r²SCAN+rVV10 run on O3 adsorbed on the clean α-Al2O3(1-102) surface, molecular adsorption, coverage 0.82 nm⁻² (remark: the gap nearly closes, so it's sensitive to the cell and method) finished: E_ads (negative for stable adsorption) = -1.38 eV